Computed values

| crystal | symmetry | functional | formation energy [eV/atom] |
|---|---|---|---|
| hexagonal Ba2NiThO6 | #194 | DFT (r2SCAN) | -2.73 |
| hexagonal Mn7B3 | #186 | DFT (r2SCAN) | -0.18 |
| orthorhombic ordered Cs0.5Rb0.5Au | #38 | DFT (r2SCAN) | -0.35 |
| triclinic Sr2ZnI6 | #2 | DFT (r2SCAN) | -1.49 |
| orthorhombic Ru3Au5 | #65 | DFT (r2SCAN) | 0.40 |
| triclinic Al3NbO6 | #1 | DFT (r2SCAN) | -3.03 |
| Sr2YAlO5 | Pbcn | DFT (r2SCAN) | -3.36 |
| monoclinic BiRuF7 | #14 | r²SCAN+rVV10 | -2.28 |
| hexagonal ThHf2Fe9 | #194 | DFT (r2SCAN) | -0.13 |
| orthorhombic niobium monoselenide | #62 | r²SCAN+rVV10 | -0.83 |
| orthorhombic ScNb2Pd | #51 | DFT (r2SCAN) | -0.45 |
| tetragonal Ta4Re3C4 | #139 | DFT-PBEsol | -0.47 |
| hexagonal TaFe6P4 | #187 | DFT (r2SCAN) | -0.37 |
| triclinic LiV4TlC42S8 | #1 | DFT (r2SCAN) | -0.26 |
| trigonal ZnPtCrO3 | #156 | r²SCAN+U | -1.62 |
| rhombohedral Cu3AsP | #166 | r²SCAN+rVV10 | -0.05 |
| monoclinic SrMnO2(SO4) | #14 | r²SCAN+U | -2.24 |
| La3Mg4Sb5O21 | P1 | r²SCAN+U | -2.56 |
| orthorhombic Cs2Pt3Se4 | #69 | HSEsol | -0.89 |
| orthorhombic chlorine azide | #36 | HSE06+D3 | 0.75 |
| Mn3Zn2Ge5 | P21/m | DFT (r2SCAN) | -0.03 |
| monoclinic Ga2GeTe4 | #8 | r²SCAN+rVV10 | -0.24 |
| triclinic Na3Os2Sb5 | #1 | DFT (r2SCAN) | -0.10 |
| SrZnAl2S5 | I4/mcm | DFT (r2SCAN) | -1.22 |